| Formula | System | Method | Remark | lg(r_net / s⁻¹) per site, competing pathways excluded, T = 150 °C | lg(r_net / s⁻¹) per site, competing pathways excluded, T = 250 °C | lg(r_net / s⁻¹) per site, competing pathways excluded, T = 350 °C |
|---|---|---|---|---|---|---|
| clean (0001) facet of Ru | reaction RuO4 → RuO3* + O* at a full inhibitor layer of C6H6 (bound by C6H6 → C6H6*; 2.5 per nm²), 1.57 nm² surface unit cell, gas-phase pressure of 10 Pa | transition-state theory on optB88-vdW//r2SCAN+rVV10 | not checked against measurements; an upper limit; includes a rearrangement of the surface; the inhibitors move aside, over an unknown barrier; with estimated vibrations | 4.3 | 4.3 | 4.2 |